Calculated properties

## W2TeS3 [P3m1, trigonal]
Boltzmann equation in r2SCAN+rVV10 results
fractional contribution of intermode tunnelling to κph at T = 300 K from the phonon Boltzmann equation in r2SCAN: 0.05 %
κL,max/κL,min at 300 K (r2SCAN, BTE): 71.33
smallest principal value of the lattice thermal conductivity tensor at 300 K from r²SCAN with van der Waals interactions: 1.27 W/(m K)
mode-averaged phonon linewidth normalized by frequency at 300 K in r2SCAN with van der Waals corrections: 0.2 %
isotropic average of the lattice thermal conductivity tensor at 300 K (Boltzmann transport, r2SCAN meta-GGA): 60.66 W/(m K)

## chalcopyrite ZnGeSb2
Boltzmann equation in r2SCAN+rVV10 results
fractional contribution of intermode tunnelling to κph at T = 300 K from the phonon Boltzmann equation in r2SCAN: 0.85 %
κL,max/κL,min at 300 K (r2SCAN, BTE): 1.04
smallest eigenvalue of the κL tensor at 300 K (r2SCAN-BTE): 16.27 W/(m K)
mean ratio of phonon line width to phonon frequency at 300 K (DFT-BTE, r2SCAN): 0.63 %
direction-averaged lattice thermal conductivity κL at 300 K from dispersion-corrected r2SCAN: 16.7 W/(m K)

## CaB2C2 [I4/mcm, tetragonal]
Boltzmann equation in r2SCAN results
fractional contribution of intermode tunnelling to κph at T = 300 K from the phonon Boltzmann equation in r2SCAN: 1.10 %
κL,max/κL,min at 300 K (r2SCAN, BTE): 3.10
smallest eigenvalue of the κL tensor at 300 K (r2SCAN-BTE): 14.39 W/(m K)
mean ratio of phonon line width to phonon frequency at 300 K (DFT-BTE, r2SCAN): 0.52 %
isotropic average of the lattice thermal conductivity tensor at 300 K (Boltzmann transport, r2SCAN meta-GGA): 34.58 W/(m K)
isotropically averaged lattice contribution to the thermal conductivity for a crystallite size of 20 nm at 300 K (DFT, r2SCAN): 14.6 W/(m K)

## KSbO3 [R-3, rhombohedral]
Boltzmann equation in r2SCAN+rVV10 results
fractional contribution of intermode tunnelling to κph at T = 300 K from the phonon Boltzmann equation in r2SCAN: 3.01 %
κL,max/κL,min at 300 K (r2SCAN, BTE): 2.76
smallest eigenvalue of the κL tensor at 300 K (r2SCAN-BTE): 3.11 W/(m K)
mean ratio of phonon line width to phonon frequency at 300 K (DFT-BTE, r2SCAN): 1.55 %
isotropic average of the lattice thermal conductivity tensor at 300 K (Boltzmann transport, r2SCAN meta-GGA): 6.75 W/(m K)
orientationally averaged lattice contribution to the thermal conductivity for a crystallite size of 20 nm at 300 K (vdW-corrected r2SCAN): 2.72 W/(m K)

## defect chalcopyrite HgAl2Te4
Boltzmann equation in r2SCAN+rVV10 results
fractional contribution of intermode tunnelling to κph at T = 300 K from the phonon Boltzmann equation in r2SCAN: 2.00 %
κL,max/κL,min at 300 K (r2SCAN, BTE): 1.05
smallest eigenvalue of the κL tensor at 300 K (r2SCAN-BTE): 1.83 W/(m K)
mean ratio of phonon line width to phonon frequency at 300 K (DFT-BTE, r2SCAN): 1.30 %
direction-averaged lattice thermal conductivity κL at 300 K from dispersion-corrected r2SCAN: 1.89 W/(m K)

## CsErO2 [P63/mmc]
Boltzmann equation in r2SCAN results
fractional contribution of intermode tunnelling to κph at T = 300 K from the phonon Boltzmann equation in r2SCAN: 2.00 %
κL,max/κL,min at 300 K (r2SCAN, BTE): 1.77
smallest eigenvalue of the κL tensor at 300 K (r2SCAN-BTE): 5.19 W/(m K)
mean ratio of phonon line width to phonon frequency at 300 K (DFT-BTE, r2SCAN): 2.40 %
mean phonon thermal conductivity at 300 K calculated with the r2SCAN functional: 7.86 W/(m K)

## ThGeO4 [I41/amd]
Boltzmann equation in r2SCAN results
fractional contribution of intermode tunnelling to κph at T = 300 K from the phonon Boltzmann equation in r2SCAN: 3.00 %
κL,max/κL,min at 300 K (r2SCAN, BTE): 1.15
smallest eigenvalue of the κL tensor at 300 K (r2SCAN-BTE): 10.69 W/(m K)
mean ratio of phonon line width to phonon frequency at 300 K (DFT-BTE, r2SCAN): 1.30 %
mean phonon thermal conductivity at 300 K calculated with the r2SCAN functional: 11.2 W/(m K)

## SrTiGeO5 [P2_1/c, monoclinic]
Boltzmann equation in r2SCAN results
fractional contribution of intermode tunnelling to κph at T = 300 K from the phonon Boltzmann equation in r2SCAN: 17.24 %
κL,max/κL,min at 300 K (r2SCAN, BTE): 1.56
smallest eigenvalue of the κL tensor at 300 K (r2SCAN-BTE): 3.21 W/(m K)
mean ratio of phonon line width to phonon frequency at 300 K (DFT-BTE, r2SCAN): 2.58 %
isotropic average of the lattice thermal conductivity tensor at 300 K (Boltzmann transport, r2SCAN meta-GGA): 3.99 W/(m K)

## NaSbI4 [C2/m, monoclinic]
Boltzmann equation in r2SCAN+rVV10 results
fractional contribution of intermode tunnelling to κph at T = 300 K from the phonon Boltzmann equation in r2SCAN: 14.60 %
κL,max/κL,min at 300 K (r2SCAN, BTE): 4.59
smallest eigenvalue of the κL tensor at 300 K (r2SCAN-BTE): 0.33 W/(m K)
mean ratio of phonon line width to phonon frequency at 300 K (DFT-BTE, r2SCAN): 7.68 %
isotropic average of the lattice thermal conductivity tensor at 300 K (Boltzmann transport, r2SCAN meta-GGA): 0.82 W/(m K)

## Cd3ZnSe4 [P-43m]
Boltzmann equation in r2SCAN+rVV10 results
fractional contribution of intermode tunnelling to κph at T = 300 K from the phonon Boltzmann equation in r2SCAN: 2.62 %
κL,max/κL,min at 300 K (r2SCAN, BTE): 1.00
smallest eigenvalue of the κL tensor at 300 K (r2SCAN-BTE): 4.99 W/(m K)
mean ratio of phonon line width to phonon frequency at 300 K (DFT-BTE, r2SCAN): 2.53 %
isotropic average of the lattice thermal conductivity tensor at 300 K (Boltzmann transport, r2SCAN meta-GGA): 4.99 W/(m K)

## lead-tin yellow type I (Pb2SnO4) [P4_2/mbc, tetragonal]
Boltzmann equation in r2SCAN results
fractional contribution of intermode tunnelling to κph at T = 300 K from the phonon Boltzmann equation in r2SCAN: 10.66 %
lattice thermal conductivity anisotropy κ_max/κ_min at 300 K (r2SCAN): 1.77
minimum over directions of the r2SCAN lattice thermal conductivity (LTC) at 300 K: 2.47 W/(m K)
mode-averaged phonon linewidth normalized by frequency at 300 K with the r2SCAN meta-GGA: 2.4 %
isotropic average of the lattice thermal conductivity tensor at 300 K (Boltzmann transport, r2SCAN meta-GGA): 3.11 W/(m K)

## K2MnSe2 [Ibam, orthorhombic]
Boltzmann equation in r2SCAN results
fractional contribution of intermode tunnelling to κph at T = 300 K from the phonon Boltzmann equation in r2SCAN: 10.46 %
mean ratio of phonon line width to phonon frequency at 300 K (DFT-BTE, r2SCAN): 3.16 %

## TmSbO4 [P-1, triclinic]
Boltzmann equation in r2SCAN results
fractional contribution of intermode tunnelling to κph at T = 300 K from the phonon Boltzmann equation in r2SCAN: 7.28 %
κL,max/κL,min at 300 K (r2SCAN, BTE): 1.48
minimum over directions of the r2SCAN lattice thermal conductivity (LTC) at 300 K: 3.67 W/(m K)
mean ratio of phonon line width to phonon frequency at 300 K (DFT-BTE, r2SCAN): 1.46 %
isotropic average of the lattice thermal conductivity tensor at 300 K (Boltzmann transport, r2SCAN meta-GGA): 4.68 W/(m K)

## Cu2MgSiSe4 [Pmn2_1, orthorhombic]
Boltzmann equation in r2SCAN results
fractional contribution of intermode tunnelling to κph at T = 300 K from the phonon Boltzmann equation in r2SCAN: 3.63 %
κL,max/κL,min at 300 K (r2SCAN, BTE): 1.21
smallest eigenvalue of the κL tensor at 300 K (r2SCAN-BTE): 3.08 W/(m K)
mean ratio of phonon line width to phonon frequency at 300 K (DFT-BTE, r2SCAN): 2.35 %
isotropic average of the lattice thermal conductivity tensor at 300 K (Boltzmann transport, r2SCAN meta-GGA): 3.52 W/(m K)

## CuAl3As2Se2 [P-4m2, tetragonal]
Boltzmann equation in r2SCAN results
fractional contribution of intermode tunnelling to κph at T = 300 K from the phonon Boltzmann equation in r2SCAN: 0.77 %
κL,max/κL,min at 300 K (r2SCAN, BTE): 2.11
smallest eigenvalue of the κL tensor at 300 K (r2SCAN-BTE): 5.92 W/(m K)
mode-averaged phonon linewidth normalized by frequency at 300 K with the r2SCAN meta-GGA: 1.1 %
isotropic average of the lattice thermal conductivity tensor at 300 K (Boltzmann transport, r2SCAN meta-GGA): 10.29 W/(m K)

## Ca3Al2N4 [C2/c]
Boltzmann equation in r2SCAN results
fractional contribution of intermode tunnelling to κph at T = 300 K from the phonon Boltzmann equation in r2SCAN: 9.89 %
κL,max/κL,min at 300 K (r2SCAN, BTE): 1.29
smallest eigenvalue of the κL tensor at 300 K (r2SCAN-BTE): 5.20 W/(m K)
mean ratio of phonon line width to phonon frequency at 300 K (DFT-BTE, r2SCAN): 1.77 %
isotropic average of the lattice thermal conductivity tensor at 300 K (Boltzmann transport, r2SCAN meta-GGA): 5.80 W/(m K)
isotropically averaged lattice contribution to the thermal conductivity for a crystallite size of 20 nm at 300 K (DFT, r2SCAN): 2.79 W/(m K)